[HSE06 ΔSCF on r2SCAN+rVV10 geometries] hydroxylated monoclinic ZrO2(-111) surface (4.5 bridging OH/nm²), surface Zr atom (bonded to 6 O, and to N of the adsorbate; 1.5 Å below the adsorbate-free surface's top heavy atom) beside the adsorbed product of the step O-Zr(C5H5)(NMe2)2* + O3 → O-Zr(C5H5)(NMe2)(NMeCH2-OOOH)* (earlier: ZrCp(NMe2)3 binds at O-H and loses NMe2 as HNMe2), 0.75 nm⁻² coverage (remark: its lab check passed, but had no case like this; the product may have lower forms; less sure for a transition metal in a compound): ΔBE(Zr 3d5/2) vs. the substrate peak = -0.24 eV